Simulation summary

Crystal, Space group, System, Theory, Result
CoB2O4, C2/c, -, DFT-HSE06, high-frequency dielectric constant 3.36; real part of the refractive index 1.83; optical anisotropy Δn 0.029; sub-gap reflectivity R 0.086; electronic polarizability 5.80 Å³ per formula unit
SbO(PO4), C2/c, at a temperature of 300 K, DFT-r2SCAN, κ_lat (a axis) 6.1 W/mK; lattice thermal conductivity along the b axis 5.2 W/mK; c-axis lattice thermal conductivity 8.6 W/mK
BaYSe2F, P4/mmm, holes, r2SCAN + SOC, maximum power factor per unit relaxation time (PF/τ) at 300 K 10 ×10¹⁰ W/(m K² s); maximum power factor per unit relaxation time (PF/τ) at 600 K 33 ×10¹⁰ W/(m K² s); maximum power factor per unit relaxation time (PF/τ) at 900 K 58 ×10¹⁰ W/(m K² s)
Ba2Ca(PO4)2, C2/m, electrons, HSE06 + SOC, "S (300 K, doping 1e+18 cm⁻³) -442 uV/K; S (300 K, doping 1e+19 cm⁻³) -249 uV/K; S (300 K, doping 1e+20 cm⁻³) -89 uV/K; S (300 K, doping 1e+21 cm⁻³) -22 uV/K"